According to DFT (PBEsol), ZrFeS2 (space group Pmma, #51) (remark: not the ground state) has a net magnetic moment of 0.62 μB/atom.

At the PBEsol+SOC level, FeNi5 (space group P-62m, #189) shows a net magnetic moment of 0.95 μB/atom.

At the WC level, CsLiFeS2 (space group Cmme, #67) (two-up, one-down spin sequence) shows a net magnetic moment of 0.26 μB/atom.

At the hybrid DFT (HSE06) level, CaCrRh2 (space group P4/mmm, #123) (under an applied pressure of 9 GPa) shows a net magnetic moment of 0.73 μB/atom.

According to mBEEF, FeNiSi (space group P63/mmc, #194) has a net magnetic moment of 0.82 μB/atom.

At the DFT (PBEsol) level, Mn8Co10NiPd (space group I4/mmm, #139) (biaxial ε∥ = -2.4%, (001) plane) shows a net magnetic moment of 1.66 μB/atom.

According to DFT (r2SCAN), Co4CuRhAl2 (space group Cmmm, #65) has a net magnetic moment of 0.83 μB/atom.

According to rev-vdW-DF2, Co4AgAl5 (space group P4/mmm, #123) has a net magnetic moment of 0.00 μB/atom.

According to AM05+U, DyCsSe2 (space group R-3m, #166) (remark: doubtful: the run may have ended in a false, metastable or unconverged electronic or spin state) has a net magnetic moment of 1.24 μB/atom.

According to DFT (r2SCAN), MnRu (space group Pm-3m) has a net magnetic moment of 1.56 μB/atom.

According to HSE03, hexagonal Gd2O2S (space group P-3m1) (+2.25% biaxial strain in the (11-20) plane) has a net magnetic moment of 2.80 μB/atom.

According to optB88-vdW, YCr4Cu3O12 (space group Im-3) has a net magnetic moment of 0.30 μB/atom.

At the hybrid DFT (HSE06) level, HfCo8 (space group I4/mmm) shows a net magnetic moment of 1.47 μB/atom.

According to DFT (r2SCAN), TiPd6Ge6 (space group P6/mmm, #191) has a net magnetic moment of 0.10 μB/atom.

According to SOGGA, RuIr3Co4 (space group C2/m, #12) (↑↑ spin arrangement) has a net magnetic moment of 0.67 μB/atom.

According to HSE06+D3, AuFeClBr3 (space group P1) has a net magnetic moment of 0.00 μB/atom.